DFT results

m-HfO$_{2}$(-111) surface, modified from bare by replacing O with 2 Br (3.1 nm⁻²), recoil ejection of HfBr2 from the surface, one trajectory at a recoil energy of 30.62 eV, collective outward-normal kick to HfBr$_{2}$ including bridging ligands, 4 Hf-O and 3 Br-Hf surface bonds, Hf 2.50 Å below the highest atom, 1.31 nm² cell, 0 K, departing species defined as the kicked atoms and any ligands hanging on them, excluding any that split off by r2SCAN molecular dynamics -> force pulling the departing fragment back (at 13.89 fs) 7.18 eV/Å, force pulling the departing fragment back (at 25.18 fs) 7.70 eV/Å, force pulling the departing fragment back (at 39.43 fs) 6.84 eV/Å, force pulling the departing fragment back (at 54.51 fs) 6.51 eV/Å, force pulling the departing fragment back (at 70.46 fs) 6.91 eV/Å, force pulling the departing fragment back (at 90.18 fs) 7.54 eV/Å